First-principles data

AlGa<sub>2</sub>As<sub>2</sub>Sb in Cm, monoclinic by PET-OMat-S (machine-learned potential) → Hill-averaged shear modulus G<sub>H</sub> 35.12 GPa, VRH Young's modulus 87.04 GPa
Fe<sub>2</sub>Mn<sub>2</sub>NbTi in Cmc2<sub>1</sub>, orthorhombic by PET-OMat-S (machine-learned potential) → formation enthalpy -0.23 eV atom⁻¹
Zr2As3Se in P4mm by GGA-PBE → DOS within ~0.4 eV of E<sub>F</sub> 0.247 states/eV per atom
HfSnO<sub>3</sub>, two-dimensional structure by PBE0@PBE → calculated bandgap energy 5.44 eV